- Na2O2Pd (#71), temperature: 600, bands: hse06, doping: 19: r²SCAN's bands fitted to HSE06's (with spin-orbit coupling) band gap (+) or band overlap (−) of the band structure used, in HSE06 with SOC 3.24 eV